formula	symmetry	method	result
ordered ZnGa₀.₈Al₀.₂	Pmmn	r2SCAN	unscreened plasma energy of free electrons 6.32 eV; least unscreened plasma energy over polarisations 5.82 eV; lowest plasmon 13.51 eV; plasmonic quality −ε1/ε2 at 633 nm 1.4; sunlight absorbed by an opaque piece 15 %; daylight through a 10 nm film 10 %
CoTeSe	P3m1	r2SCAN+rVV10	unscreened plasma energy of free electrons 4.45 eV; least unscreened plasma energy over polarisations 3.17 eV; lowest plasmon 6.57 eV; sunlight absorbed by an opaque piece 45 %; daylight through a 10 nm film 24 %; width of hyperbolic range 0.00 eV
Mg₂NiSn	P6₃/mmc	r2SCAN	unscreened plasma energy of free electrons 4.59 eV; least unscreened plasma energy over polarisations 2.80 eV; lowest plasmon 13.68 eV; sunlight absorbed by an opaque piece 43 %; daylight through a 10 nm film 19 %; width of hyperbolic range 0.20 eV
CoV₅	Cmmm	r2SCAN	unscreened plasma energy of free electrons 4.93 eV; least unscreened plasma energy over polarisations 3.94 eV; lowest plasmon 12.54 eV; plasmonic quality −ε1/ε2 at 633 nm 0.13; sunlight absorbed by an opaque piece 36 %; daylight through a 10 nm film 17 %
CSbY₃	P4/mbm	r2SCAN	unscreened plasma energy of free electrons 3.35 eV; least unscreened plasma energy over polarisations 3.15 eV; lowest plasmon 14.79 eV; sunlight absorbed by an opaque piece 54 %; daylight through a 10 nm film 47 %; width of hyperbolic range 0.00 eV
ScMgRhPd	F-43m	r2SCAN	unscreened plasma energy of free electrons 4.35 eV; lowest plasmon 11.59 eV; plasmonic quality −ε1/ε2 at 633 nm 0.63; sunlight absorbed by an opaque piece 37 %; daylight through a 10 nm film 38 %; mean interband ε2 from 800 to 2500 nm 35
Nb2Zn3Al3	Pmmm	r2SCAN	unscreened plasma energy of free electrons 4.96 eV; least unscreened plasma energy over polarisations 4.90 eV; lowest plasmon 16.72 eV; sunlight absorbed by an opaque piece 49 %; daylight through a 10 nm film 27 %; width of hyperbolic range 0.00 eV
LiRh2Zn3	Cmmm	r2SCAN	unscreened plasma energy of free electrons 4.79 eV; least unscreened plasma energy over polarisations 4.43 eV; lowest plasmon 13.79 eV; plasmonic quality −ε1/ε2 at 633 nm 0.26; sunlight absorbed by an opaque piece 43 %; daylight through a 10 nm film 30 %
Cu₂Pd₉Sn	P4/mmm	r2SCAN	unscreened plasma energy of free electrons 3.72 eV; least unscreened plasma energy over polarisations 3.29 eV; plasmonic quality −ε1/ε2 at 633 nm 0.68; sunlight absorbed by an opaque piece 30 %; daylight through a 10 nm film 26 %; width of hyperbolic range 0.00 eV
Au₆BaIn₄	P6̄	r2SCAN	unscreened plasma energy of free electrons 4.76 eV; least unscreened plasma energy over polarisations 4.45 eV; lowest plasmon 10.30 eV; plasmonic quality −ε1/ε2 at 633 nm 1.0; sunlight absorbed by an opaque piece 27 %; daylight through a 10 nm film 28 %
BiIn₂Pd₆	P6̄2m	r2SCAN	unscreened plasma energy of free electrons 5.00 eV; lowest plasmon 10.99 eV; plasmonic quality −ε1/ε2 at 633 nm 0.31; sunlight absorbed by an opaque piece 36 %; daylight through a 10 nm film 28 %; width of hyperbolic range 0.00 eV
Ho2MgGe2	P4/mbm	r2SCAN	unscreened plasma energy of free electrons 2.77 eV; least unscreened plasma energy over polarisations 2.42 eV; lowest plasmon 15.02 eV; sunlight absorbed by an opaque piece 53 %; daylight through a 10 nm film 22 %; width of hyperbolic range 0.00 eV
AlLa₂Mg₃Pt₂	Cm	r2SCAN	unscreened plasma energy of free electrons 3.00 eV; least unscreened plasma energy over polarisations 2.42 eV; lowest plasmon 12.42 eV; plasmonic quality −ε1/ε2 at 633 nm 0.09; sunlight absorbed by an opaque piece 41 %; daylight through a 10 nm film 24 %
TaRhIrGa	I-4m2	r2SCAN	unscreened plasma energy of free electrons 2.72 eV; least unscreened plasma energy over polarisations 1.80 eV; lowest plasmon 20.64 eV; sunlight absorbed by an opaque piece 47 %; daylight through a 10 nm film 18 %; width of hyperbolic range 0.00 eV
A-site-ordered perovskite Cu₃O₁₂Ru₄Sr	-	r2SCAN	unscreened plasma energy of free electrons 2.28 eV; sunlight absorbed by an opaque piece 65 %; daylight through a 10 nm film 56 %; mean interband ε2 from 800 to 2500 nm 9.7
Ag₆BiSn	P6̄m2	r2SCAN	unscreened plasma energy of free electrons 5.43 eV; least unscreened plasma energy over polarisations 5.38 eV; lowest plasmon 10.52 eV; plasmonic quality −ε1/ε2 at 633 nm 0.71; sunlight absorbed by an opaque piece 28 %; daylight through a 10 nm film 24 %
In₃Mg₄Ni₂	C2/m	r2SCAN	unscreened plasma energy of free electrons 4.85 eV; least unscreened plasma energy over polarisations 3.93 eV; lowest plasmon 12.37 eV; plasmonic quality −ε1/ε2 at 633 nm 0.20; sunlight absorbed by an opaque piece 34 %; daylight through a 10 nm film 20 %
AgBaCu	I4̄m2	r2SCAN	unscreened plasma energy of free electrons 3.47 eV; least unscreened plasma energy over polarisations 3.05 eV; lowest plasmon 7.36 eV; plasmonic quality −ε1/ε2 at 633 nm 0.73; sunlight absorbed by an opaque piece 41 %; daylight through a 10 nm film 41 %
YSc2Ru	P4/mmm	r2SCAN	unscreened plasma energy of free electrons 3.29 eV; least unscreened plasma energy over polarisations 3.00 eV; lowest plasmon 13.11 eV; sunlight absorbed by an opaque piece 45 %; daylight through a 10 nm film 30 %; width of hyperbolic range 0.00 eV
La2Ir4SnSi3	P-4m2	r2SCAN	unscreened plasma energy of free electrons 3.77 eV; least unscreened plasma energy over polarisations 2.27 eV; lowest plasmon 16.30 eV; sunlight absorbed by an opaque piece 46 %; daylight through a 10 nm film 29 %; width of hyperbolic range 0.10 eV
Be₁₇Ta₂	R3̄m	r2SCAN	unscreened plasma energy of free electrons 4.48 eV; least unscreened plasma energy over polarisations 4.37 eV; lowest plasmon 20.34 eV; sunlight absorbed by an opaque piece 44 %; daylight through a 10 nm film 26 %; width of hyperbolic range 0.00 eV
Ag2AuGa2	C2/c	r2SCAN	unscreened plasma energy of free electrons 5.66 eV; least unscreened plasma energy over polarisations 4.72 eV; lowest plasmon 11.11 eV; plasmonic quality −ε1/ε2 at 633 nm 0.61; sunlight absorbed by an opaque piece 26 %; daylight through a 10 nm film 16 %
Mg₂PtRh	P4/mmm	r2SCAN	unscreened plasma energy of free electrons 5.90 eV; least unscreened plasma energy over polarisations 5.40 eV; lowest plasmon 15.71 eV; plasmonic quality −ε1/ε2 at 633 nm 0.71; sunlight absorbed by an opaque piece 31 %; daylight through a 10 nm film 29 %
BaMgAlSn2	I-4m2	r2SCAN	unscreened plasma energy of free electrons 3.85 eV; least unscreened plasma energy over polarisations 3.03 eV; lowest plasmon 11.56 eV; sunlight absorbed by an opaque piece 48 %; daylight through a 10 nm film 19 %; width of hyperbolic range 0.00 eV